We ran EAM (force field) on TaW2Ti2 (space group I4/mmm) and found that its G_VRH is 81.81 GPa, its Hill Young's modulus E_H is 213.1 GPa, its elastic stiffness coefficient c11 is 275.8 GPa, its elastic stiffness coefficient c12 is 147.4 GPa, its elastic stiffness coefficient c13 is 143.4 GPa and its elastic stiffness coefficient c33 is 212.2 GPa.

We ran PET-OMAD-S (machine-learned potential) on TiSi3O8 (space group No. 10) and found that its G_VRH is 176.6 GPa, its Hill Young's modulus E_H is 433.8 GPa, its polycrystalline Poisson's ratio ν (Hill average) is 0.228, its longitudinal sound speed in the polycrystalline material is 10.86 km/s, its transverse elastic wave velocity in the polycrystal is 6.442 km/s and its θ_D^el is 1042 K.